DFT results

Calculations on WRh3 (10-10) [P6_3/mmc] (14.1 Å slab) with HSE06 yield an E_vac − E_F of 4.91 eV.